{"compound": "ZrWS2Te2", "space_group": "P3m1", "method": "MS-PBEl", "density of states within about 0.2 eV of the Fermi level [states/eV per atom]": 0.336}
{"compound": "CsAuS3", "space_group": "C2/c", "method": "HSEsol", "lowest optical phonon at the zone centre (negative if imaginary) [cm⁻¹]": 22.54}
{"compound": "LaPbSbO6", "space_group": "P312", "system": "at p = 10 GPa", "method": "DFT-PBEsol", "remark": "without LO-TO splitting", "highest zone-center phonon frequency [cm⁻¹]": 692}
{"compound": "Al3PAs2", "space_group": "Imm2", "method": "rMS-RPBEl", "volume [Å³ per atom]": 22.6}
{"compound": "CsRbGeBr2Cl2", "space_group": "I4mm", "method": "DFT-PBEsol", "formation energy [eV per atom]": -1.48}
{"compound": "Ti2Ta2SeS", "space_group": "Imma", "method": "r2SCAN+D3(BJ)-ATM", "volume [Å³ per atom]": 17.7}
{"compound": "YPd2Cd", "space_group": "P63/mmc", "system": "at 9 GPa", "method": "MN12-SX", "density of states within about 0.2 eV of the Fermi level [states/eV per atom]": 0.362}
{"compound": "Y2In2AlN5", "space_group": "R-3m", "system": "+4.5% [0001]/[11-20] shear strain", "method": "r2SCAN+D3(BJ)", "theoretical smallest direct gap [eV]": 2.046}
{"compound": "RuO4", "space_group": "C2/c", "system": "at 6 GPa", "method": "HSE06+D3", "theoretical band gap [eV]": 3.48}
{"compound": "ordered Mg0.5Zn0.5S0.75Te0.25", "space_group": "Amm2", "system": "at p = 2 GPa", "method": "DFT-r2SCAN", "volume [Å³ per atom]": 22.7}
{"compound": "MoN2", "space_group": "P6_3/mmc", "system": "uniaxially strained by +2.4% along [1-100]", "method": "RS-DDH", "theoretical band gap [eV]": 1.32}
{"compound": "Li6SbAs", "space_group": "P-6m2", "system": "1 + 1 superlattice", "method": "DFT-r2SCAN", "volume [Å³ per atom]": 18.0}
{"compound": "YSc3In2N6", "space_group": "P3m1", "method": "evGW0@PBEsol", "theoretical smallest direct gap [eV]": 2.082}
{"compound": "AcAlF6", "space_group": "R-3m", "system": "at p = 8 GPa", "method": "DFT-r2SCAN", "lattice constant a [Å]": 6.911, "lattice constant c [Å]": 6.676, "density [g/cm³]": 6.638, "mean distance to the nearest neighbour [Å]": 1.880, "mean distance from the Al site to its 6 nearest neighbours [Å]": 1.780}
{"compound": "K2OsO2Br2Cl2", "space_group": "Fmmm", "method": "r2SCAN+D3(BJ)-ATM", "formation energy [eV per atom]": -1.45}
{"compound": "ordered PbS0.8Te0.2", "space_group": "R-3m", "system": "(11-20)-plane biaxial strain: -1%", "method": "DFT-HSE06", "lattice constant a [Å]": 4.271, "lattice constant c [Å]": 52.09, "density [g/cm³]": 7.754, "mean distance to the nearest neighbour [Å]": 2.982, "shortest distance from Te to its first shell of neighbours [Å]": 3.184, "longest distance from Te to its first shell of neighbours [Å]": 3.195}